First-principles data

A two-dimensional crystal of HBiSe2O6 (Cc) (1 layer) was studied in rVV10, where its cleavage energy E_cl equals 0.39 J/m².

Cu4Si2Se5S (Cm) was studied in DFT (LDA) (remark: doubtful: it includes the strain energy of another functional's geometry), where its E_form equals -0.22 eV atom⁻¹.

Within HSE06+D3(BJ), In5Ga3Te4Se4 (Pm) is found to have a calculated largest E_g near the Fermi energy of 1.030 eV and a calculated highest occupied to lowest unoccupied eigenvalue gap of 1.030 eV.

Within DFT-r2SCAN, a (010) slab of Ca2AuGa (Amm2) (8.2 Å film) is found to have a vacuum work function of 3.06 eV.

Within DFT-r2SCAN, the (010) surface of LaCo2Ga5 (Immm) (13.7 Å film) is found to have a surface energy σ of 1.36 J/m².

A (001) slab of MgCu4P2 (P4_2/mnm) (3.7 Å film) was studied in DFT-PBEsol, where its density of states within about 0.2 eV of the Fermi energy equals 0.179 states/eV per atom.

Substitutional ruthenium on the iron site (Ru_Fe) in Hf2Fe3Pt (P6_3/mmc) (1 in 18) was studied in DFT-PBEsol (remark: doubtful), where its cell parameter a equals 4.883 Å, its unit cell dimension c equals 8.351 Å, its average bond length at the dopant site (12 nearest neighbors) equals 2.725 Å and its volume change per atom equals 0.815 %.

Within PET-OMat-S+D3(BJ) (machine-learned potential), AuCuIn2Te4 (I-4) is found to have a second-order elastic constant C44 of 20.79 GPa and an isotropic Poisson ratio (VRH) of 0.364.

Within PBEsol+D3, RbKCdSi (Amm2) is found to have an atomic volume of 33.0 Å3/atom.

Substitutional gold on the copper site (Au_Cu) in ScCoCuSn (F-43m) (1 in 8) was studied in r2SCAN+rVV10, where its density of states within about 0.4 eV of the Fermi energy equals 0.678 states/eV per atom.

ZrTiSi4 (P-1) was studied in WC (remark: doubtful: it includes the strain energy of another functional's geometry), where its E_form equals -0.66 eV atom⁻¹.

A (11-20) slab of SrHfP2 (R3m) (11.5 Å film) was studied in DFT-HSE06, where its electron affinity equals 3.18 eV.

A neutral Sn-on-Te antisite (site 4 of 5) in Zr4SnSe5Te5 (P3m1) (45-atom cell) was studied in HISS, where its density of states within about 0.4 eV of the Fermi energy equals 0.190 states/eV per atom.

Within TASK, neutral magnesium on the palladium site (Mg_Pd) in MgPd2Au5 (Pbam) (32-atom cell) is found to have a density of states within about 0.4 eV of the Fermi energy of 0.245 states/eV per atom.

Within DFT-HSE06, NiSn4 (P4/nbm) is found to have a calculated E_gap of 0.00 eV.

A (10-10) slab of Ti5Ni7 (P-3m1) (4.1 Å film) was studied in DFT-HSE06, where its calculated E_gap equals 0.00 eV.